Calculated properties

compound & case & method & remark & initial-state O 1s binding-energy shift (relative to its element's mean in the defect-free film) [eV] & initial-state O 1s binding-energy shift (relative to the same atom without the defect) [eV] \\
\hline
amorphous InGaZnO4 of low density (5.53 g/cm³) & O atom (bonded to 2 Ga and 1 Zn; 3.29 Å from the defect) at an O vacancy holding one H (charge -1; as H on metal; the missing O was bonded to 1 In, 1 Ga and 1 Zn; nearest metals Ga at 1.8 Å, Zn at 1.9 Å, In at 2.6 Å, Ga at 2.8 Å and Ga at 3.4 Å) & r2SCAN & not checked against measurements; a learned potential made the glass; metals trap two of the electrons, and in HSE06 such forms are almost never as stable as charge +1; without the cell's charged background, about 0.2 eV higher per unit of positive charge; with the core hole its sign may differ & -0.10 & 0.26 \\
a-GaZnO (Ga:Zn = 1:5) & O atom (bonded to 4 Zn; 2.76 Å from the defect) at interstitial H (charge -1; as a hydroxyl; nearest metals Zn at 2.5 Å, Zn at 2.5 Å, Zn at 2.6 Å, Zn at 2.6 Å and Zn at 3.1 Å) & r2SCAN & not checked against measurements; a learned potential made the glass; metals trap two of the electrons, and in HSE06 such forms are almost never as stable as charge +1; includes a lasting rearrangement of the glass; without the cell's charged background, about 0.2 eV higher per unit of positive charge; with the core hole its sign may differ & 0.04 & 0.29 \\
non-crystalline In–Ga–Zn oxide with [In]:[Ga]:[Zn] = 10:1:1 & O atom (bonded to 2 In and 1 Ga; 2.65 Å from the defect) at interstitial H (charge +1; as a hydroxyl; nearest metals In at 2.5 Å, In at 2.6 Å, Zn at 2.8 Å, In at 3.1 Å and Ga at 3.3 Å) & r2SCAN & not checked against measurements; a learned potential made the glass; without the cell's charged background, about 0.2 eV higher per unit of positive charge; with the core hole its sign may differ & 0.30 & 0.06 \\
non-crystalline In–Ga–Zn oxide with [In]:[Ga]:[Zn] = 5:1:6 & O atom (of a hydroxyl; neighbours Zn at 2.15 Å (which has 5 O), Zn at 2.20 Å (5 O), In at 2.25 Å (5 O), In at 2.61 Å (6 O); H at 0.998 Å; 1.0 Å from the defect) at interstitial H (charge -1; as a hydroxyl; nearest metals Zn at 2.3 Å, Zn at 2.3 Å, Zn at 2.5 Å, In at 2.6 Å and Ga at 2.7 Å) & r2SCAN & not checked against measurements; a learned potential made the glass; it may ionize in a larger cell; metals trap two of the electrons, and in HSE06 such forms are almost never as stable as charge +1; includes a lasting rearrangement of the glass; without the cell's charged background, about 0.2 eV higher per unit of positive charge; with the core hole its sign may differ & 0.46 & 0.18 \\